MoBr⁺ + Cl dissociation pathway of isolated MoClBr⁺ by ωB97M-V//ωB97X-D3(BJ) (remark: not checked against measurements) → E_diss at 0 K 3.24 eV
the gas-phase dissociation Sc(SiH3)3⁺ (rearranged) → Sc(SiH3)2 + SiH3⁺ by ωB97M-V//ωB97X-D3(BJ) (remark: not checked against measurements; unsure, as CCSD(T) disagrees) → E_diss at 0 K 3.98 eV
gas-phase dissociation GeMe3(NMe2)⁺ → GeMe3 + NMe2⁺ by ωB97M-V//ωB97X-D3(BJ) (remark: not checked against measurements; a ground state's spin is unsure; the ion is taken intact, though it has a lower isomer) → E_diss at 0 K 4.83 eV
gas-phase dissociation SnMe(NH2)3⁺ → Sn(NH2)3⁺ + CH3 by ωB97M-V//ωB97X-D3(BJ) (remark: not checked against measurements; a structure keeps a stray imaginary mode) → E_diss at 0 K 1.13 eV
gas-phase dissociation GaMe2(tBu)⁻ → GaMe(tBu)⁻ + CH3 by ωB97M-V//ωB97X-D3(BJ) (remark: not checked against measurements; the ion is at best metastable) → E_diss at 0 K 2.07 eV
loss of H2O from gas-phase AlH3(OH2)⁺ to form AlH3⁺ by ωB97M-V//ωB97X-D3(BJ) (remark: not checked against measurements) → E_diss at 0 K 2.09 eV
breakup of the free diatomic anion NbO⁻ into Nb⁻ and a neutral oxygen atom by ωB97M-V//ωB97X-D3(BJ) (remark: not checked against measurements; an atom's spin-orbit lowering may be too small) → E_diss at 0 K 7.83 eV
the gas-phase dissociation Fe(CO)3(N2)⁻ → Fe(CO)3⁻ + N2 by ωB97M-V//ωB97X-D3(BJ) (remark: not checked against measurements; a ground state's spin is unsure) → E_diss at 0 K 0.70 eV
gas-phase dissociation MoMe(CO)⁺ → MoMe⁺ + CO by ωB97M-V//ωB97X-D3(BJ) (remark: not checked against measurements) → E_diss at 0 K 1.28 eV
H atom loss from the rearranged gas-phase RuH2(CO)3⁺ ion to give RuH(CO)3⁺ by ωB97M-V//ωB97X-D3(BJ) (remark: not checked against measurements) → E_diss at 0 K 2.41 eV
gas-phase dissociation Ni(OMe)⁻ → Ni + OCH3⁻ by ωB97M-V//ωB97X-D3(BJ) (remark: not checked against measurements; the double hybrid and the other functionals disagree; a ground state's spin is unsure; an electronic state is unsure) → E_diss at 0 K 2.45 eV
the gas-phase dissociation MnCl(CO)4⁻ → Mn(CO)4 + Cl⁻ by ωB97M-V//ωB97X-D3(BJ) (remark: not checked against measurements; a ground state's spin is unsure) → E_diss at 0 K 2.55 eV
gas-phase dissociation W(CO)4(CNMe)⁺ → W(CO)3(CNMe)⁺ + CO, CNMe: methyl isocyanide by ωB97M-V//ωB97X-D3(BJ) (remark: not checked against measurements; far from the other functionals) → E_diss at 0 K 1.70 eV
the gas-phase dissociation SiMe2(NHSiMe3)⁻ → SiMe(NHSiMe3) + CH3⁻ by ωB97M-V//ωB97X-D3(BJ) (remark: not checked against measurements) → E_diss at 0 K 3.07 eV
gas-phase dissociation InCl2(NMe2)⁺ → InCl(NMe2)⁺ (as loosely held pieces) + Cl by ωB97M-V//ωB97X-D3(BJ) (remark: not checked against measurements) → E_diss at 0 K 1.06 eV
gas-phase fragmentation of the SOCl⁻ anion to SCl⁻ and atomic oxygen by ωB97M-V//ωB97X-D3(BJ) (remark: not checked against measurements; a ground state's spin is unsure) → E_diss at 0 K 4.10 eV